{"formula": "OsSi (osmium monosilicide)", "sg": "Pm-3m", "case": "free-standing wire, 0.56 nm across and running along [110],, 8 atoms per repeat, as Os4Si4", "xc": "RPBE on rescaled r²SCAN geometries", "remark": "not checked against measurements", "formation energy per atom relative to the parent bulk crystal at 0 K [eV/atom]": 1.301, "excess energy normalized by the nominal surface area at 0 K [J/m²]": 2.24}
{"formula": "VSi2 (vanadium disilicide)", "sg": "P6222", "case": "unsupported (10-11) film with a thickness of 0.74 nm, made, 16 atomic layers, both faces Si-terminated and cut 0.60 Å above the next Si layer", "xc": "RPBE on rescaled r²SCAN geometries", "remark": "not checked against measurements", "formation energy per atom relative to the bulk compound at 0 K (chemical potential of excess atoms taken from silicon in the diamond structure) [eV/atom]": 0.406, "nominal-area surface energy γ (0 K, excess atoms at the chemical potential of bulk Si in the diamond structure) [J/m²]": 1.88}
{"formula": "OsAl", "sg": "Pm-3m", "case": "free-standing wire, 0.81 nm across and running along [111],, 20 atoms per repeat, as Al10Os10", "xc": "r2SCAN", "remark": "not checked against measurements; partly reconstructed from the ideal cut; magnetic here, unlike the bulk, perhaps spuriously", "formation energy per atom relative to the parent bulk crystal at 0 K [eV/atom]": 1.168, "excess energy normalized by the nominal surface area at 0 K [J/m²]": 2.82}
{"formula": "TaN (tantalum nitride)", "sg": "Fm-3m", "case": "free-standing wire, 0.74 nm across and running along [100],, 18 atoms per repeat, as Ta9N9", "xc": "RPBE on rescaled r²SCAN geometries", "remark": "not checked against measurements", "formation energy per atom relative to the parent bulk crystal at 0 K [eV/atom]": 0.453, "excess energy normalized by the nominal surface area at 0 K [J/m²]": 1.25}
{"formula": "PtAl2", "sg": "Fm-3m", "case": "free-standing 1.05 nm diameter [110] nanowire, 21 atoms per repeat, as Al14Pt7", "xc": "PBEsol on rescaled r²SCAN geometries", "remark": "not checked against measurements; partly reconstructed from the ideal cut", "formation energy per atom relative to the parent bulk crystal at 0 K [eV/atom]": 0.614, "excess energy normalized by the nominal surface area at 0 K [J/m²]": 1.51}